| formula | case | functional | remark | share of the conduction band edge on Mo [%] | spin splitting of the conduction band edge (minority minus majority) [eV] |
|---|---|---|---|---|---|
| Mo-doped SnO2 (P42/mnm, 6.25% of Sn sites substituted, 1.7×10²¹ cm⁻³) | periodically doped with neutral impurities, r2SCAN cell parameters from before doping, excluding SOC | HSE06 on r²SCAN geometries | not checked against measurements | 1.2 | 0.019 |